First-principles data

crystal	space group	system	functional	remark	result
bond scission of adsorbed MoO₂F₂ that gives MoOF₂* and O* on molybdenum (111)	-	-	r2SCAN+rVV10//rev-vdW-DF2	the same calculation in rev-vdW-DF2 missed its lab check	E_a from the adsorbed reactant 0.80 eV; apparent activation barrier, referenced to the gas-phase reactant -5.41 eV
adsorbed AlH(N(CH₃)₂)2 on CoAl(110) (Al/Co termination)	-	-	RPBE//rev-vdW-DF2	the same calculation in rev-vdW-DF2 missed its lab check; some starts fell apart, so it may be short-lived	adsorption energy E_ads (negative = bound) -1.81 eV; formation energy referenced to solid Al and gas-phase CH₄, NH₃ and H₂ 2.74 eV
wurtzite GaN with B on 16.7% of the cation sites	-	(0001) film at -2% biaxial strain, one quasi-random Ga40B8N48 cell, lowest unconstrained path found for polarization reversal in 48 formula units	HSE06 on r2SCAN+rVV10 geometries	not checked against measurements	energy barrier for polarization reversal 106.9 meV per formula unit
SiH2(NHtBu)2 adsorbed on Si(100)-(2×1), with one OH and one H on each dimer, and every OH on the same side of the row	-	coverage 0.42 per nm², intact	r2SCAN+rVV10	-	adsorbate net charge from Bader analysis 0.11 e; adsorption-induced vacuum level shift -0.36 eV
InGaZnO4	P2/m	Si on Ga's site next to a vacancy of Zn, Ga and Zn ordered in rows, charge 0, spin 1/2, about C1 symmetry, nucleus: O with 3 In at 2.09 to 2.10 Å, 3.07 Å from the atom with the most spin	DD-PBE0 on HSE06 geometries	this charge is never the stable one	isotropic ¹⁷O hyperfine constant A_iso -8.11 MHz; A_dip(¹⁷O) (A∥ = A_iso + 2A_dip) -5.23 MHz; ¹⁷O quadrupole coupling constant 3.51 MHz; Voronoi spin population of the atom 0.029 electrons
splitting of chemisorbed CH₃I into adsorbed CH₃ and an iodine adatom on Al-terminated θ-CuAl₂(001)	-	-	r2SCAN+rVV10//rev-vdW-DF2	the same calculation in rev-vdW-DF2 missed its lab check	E_a from the adsorbed reactant 0.66 eV; apparent activation barrier, referenced to the gas-phase reactant 0.13 eV
bare CoSi2(111), ending in a Si-Co-Si trilayer	-	C atom (bonded to 2 H, C and Al, and to Co of the surface) of intact adsorbed AlEt3, coverage 0.91 per nm²	RPBE ΔSCF on r2SCAN+rVV10 geometries	not checked against measurements; at best metastable, as a reacted form is lower	core-level C 1s binding-energy shift (relative to C bonded to 2 H, C and Al in gaseous AlEt3, after adding the adsorbate-free surface's work function) -0.27 eV
reaction of [RuO₄] with H₂O in water to give [RuO₄(OH)]⁻ and H⁺	-	-	PBE0-D3(BJ)/SMD//B3LYP-D4 with 12 explicit outer waters	the same calculation in ωB97M-V/SMD missed its lab check; the method's mean absolute error on like measurements is 2.2 log units; a relaxation didn't converge	acid dissociation constant (pKa) at 25 °C 14.6
O-site vacancy in 1:2 Ga:Zn amorphous oxide (cation atomic ratio)	-	mean over sites	DD-PBE0	a learned potential made the glass; not checked against measurements	(+2/0) CTL below the CBM 0.76 eV; energy of the conduction band minimum relative to the (+2/0) transition level, after any downhill hop at each charge 0.64 eV; E_CBM − E(+2/0) with both charge states at the same site 0.93 eV
Mo(PF₃)₂* → Mo(PF₃)* + PF₃* on hex. MoSi₂(101̄1) (Si-term.)	-	-	RPBE//rev-vdW-DF2	this method puts whole depositions too far uphill	energy change of the surface reaction, each species adsorbed on its own 0.53 eV
reaction W((CH3)3CN)(N(CH3)2)* → W((CH3)3CN)* + N(CH3)2* on Si-terminated tetragonal WSi2(112)	-	-	harmonic transition-state theory on r2SCAN+rVV10//rev-vdW-DF2	the same calculation in rev-vdW-DF2 missed its lab check on barriers	200 °C forward rate constant, log10(k/s⁻¹) 6.9; 300 °C forward rate constant, log10(k/s⁻¹) 8.1; 400 °C forward rate constant, log10(k/s⁻¹) 8.9; common logarithm of the rate constant of the back reaction in s⁻¹ per site, at 300 °C and unit coverages 6.6
interstitial H in amorphous In-Ga-Zn oxide (In:Ga:Zn = 3:2:1)	-	mean over O sites bonded to 2 In + 2 Zn	r²SCAN	a learned potential made the glass; not checked against measurements	relative site energy versus the average O site (q = +1) -0.05 eV